Calculated properties

Crystal	Space group	System	Theory	Remark	Result	measured
Sr4As2O	#139	(100) face, 7.2 Å film	SevenNet-0 (machine-learned potential)	-	surface energy 0.50 J/m^2	-
half-Heusler TiPtGe	F-43m	(110) surface, 4.2 Å film	PBE	-	surface energy 1.72 J/m^2	-
SnPb2CGe2	I-4m2	(100) surface, 4.2 Å film	r²SCAN+SOC	doubtful: it includes the strain energy of another functional's geometry	surface energy 0.54 J/m^2	-
Ge6Se7S5	#1	-	r²SCAN	doubtful: it includes the strain energy of another functional's geometry	heat of formation -0.35 eV per atom	-
Fe2CoNi	I4/mmm	-	SevenNet-l3i5 (machine-learned potential)	-	arithmetic mean of the Voigt and Reuss shear moduli 73.12 GPa; aggregate Young's modulus Y (VRH) 194.3 GPa; elastic stiffness constant C11 327.0 GPa; elastic stiffness constant C12 188.2 GPa; elastic stiffness constant C13 182.8 GPa; elastic stiffness constant C33 167.7 GPa	-
FeNbSe4	#8	freestanding sheet, 3 layers	r²SCAN+rVV10	doubtful: it includes the strain energy of another functional's geometry	cleavage energy Ecl 0.35 J/m^2	-
Janus SnSSe	P3m1	sheet, 3 layers	HSE06@PBE	doubtful	ionization potential 6.83 eV	-
ordered Mg0.5Zn0.5Br1.75Cl0.25	-	freestanding sheet	PBEsol	-	mixing energy relative to isostructural MgZnBr4 and MgZnCl4 sheets 4.569 meV per atom	-
hexagonal La2O3	-	nitrogen at the oxygen position (N_O) (6-fold site), under +1.5% of biaxial strain in the (0001) plane, 1 in 18	PBEsol	-	total spin moment ms of the cell 1 Bohr magnetons	-
Al3BAs4	P-43m	-	PBE	-	D_calc 3.877 g cm⁻³; average nearest-neighbor distance 2.285 Å; a-axis lattice constant 5.514 Å; average distance d_avg from B to the 4 nearest atoms 2.176 Å; average distance d_avg from Al to the 4 nearest atoms 2.466 Å	-
Ga4Sc3AlO12	#1	-	r²SCAN+rVV10	-	heat of formation -2.89 eV per atom	-
fcc Ag	-	(111) face, 16.8 Å film	MEAM (force field)	-	surface energy 0.83 J/m^2	Ag (Fm-3m): mean surface energy = 1.14 J/m²